A-site-ordered perovskite LaCu3Cr4O12 by r2SCAN+U → Γ_4ph/Γ_total of heat-carrying phonons at 300 K (r2SCAN+U, BTE) 2.2 %